Simulation summary

formula	case	method	remark	log10 of the uptake rate on W(110) over that on Si2N2O (150 °C)	log10 of the uptake rate on W(110) over that on Si2N2O (250 °C)	log10 of the uptake rate on W(110) over that on Si2N2O (350 °C)
bare W(110) versus amorphous Si2N2O with 1.7 NH2, 3.4 OH and 3.4 NH per nm²	initial uptake of tetrakis(dimethylamido)hafnium with no inhibitor, P_prec = 10 Pa	transition-state theory on optB88-vdW//r²SCAN+rVV10 (no better than guessing on published processes)	r2SCAN+rVV10 missed its lab check on sticking probabilities; first steps on ideal surfaces, not a film's selectivity; one patch of a glass that a learned potential made; the slab has a lower form; this approach missed its lab check on selectivity; uptake on W(110) may be too high	0.0	0.9	2.8